Compound  Space group  Method  DOS within ~0.4 eV of E$_{F}$ [states/eV per atom]
NbZrHfN$_{3}$  Imm2  DFT-r2SCAN  0.321